## Co$_3$Ru$_2$Si$_5$(110) (P4/mmm), 8.1 Å thin film
PBE results
computed band gap: 0.0 eV

## MoSi2, (001) film, about 8 Å thick, with Al for the outermost Si
LDA results
computed band gap: 0.0 eV

## GeN$_2$OSi(100) (P2$_1$), 9.5 Å thin film
HSE06@PBE results
computed band gap: 4.6 eV

## AlBr$_3$ (C2/m), nanosheet, 1L
HSE06@PBE results
computed band gap: 5.2 eV

## BrMnS$_2$Sb (C2/m)
PBE results
computed band gap: 0.5 eV

## MnP2SnSe6, sheet
HSE06 results
computed band gap: 1.6 eV

## L10 FePt (P4/mmm), (110) surface, 5.7 Å film
PBEsol results
computed band gap: 0.0 eV

## Ge$_2$Si$_3$Sn (P3m1)
PBE results
computed band gap: 0.2 eV

## wurtzite AlN(11$\bar{2}$0) (P6$_3$mc), 7.8 Å thin film
PBE results
computed band gap: 2.7 eV
measured: bulk AlN (wurtzite, P63mc): band gap 6.23 eV (direct)

## Bi$_2$O$_2$Te(101) (I4/mmm), 3.8 Å thin film
PBE results
computed band gap: 1.0 eV

## ordered Sn$_{0.125}$Ge$_{0.25}$Si$_{0.625}$ (Amm2)
WC results
remark: doubtful: the gap is so narrow that the bands may be crossed or inverted
computed band gap: 0.0 eV

## Cs$_{2}$TiBrICl$_{4}$(100) (I4mm), 14.8 Å thick layer
B3LYP results
computed band gap: 2.7 eV